## RePtS2Te2 in Imm2
GGA-PBEsol results
lattice constant a: 6.901 Å
lattice constant b: 7.596 Å
lattice constant c: 10.57 Å
density: 8.401 g/cm³
mean distance to the nearest neighbour: 2.457 Å
shortest distance from Re to its first shell of neighbours: 2.321 Å

## B1 N1, sheet
revPBE+D3 results
electron affinity: 1.13 eV